DFT results

formula & system & functional & remark & ν̃_harm [cm⁻¹] & anharmonicity-corrected wavenumber (Morse model) [cm⁻¹] & harmonic frequency of the deuterated isotopologue (D replacing H) [cm⁻¹] \\
\hline
clean β-Si$_{3}$N$_{4}$(0001) surface & band of the C-H stretch of CH3 bonded to N (the 3rd highest in wavenumber of 3 such; one mode per cell) at the reacting site after the step Hf(NEtMe)4 → Hf(NEtMe)3* + NEtMe*, lateral cell size 1.5 nm² & r2SCAN+rVV10 & such values missed their lab check in r2SCAN+rVV10; the product may have lower forms & 2664 & 2533 & 1931 \\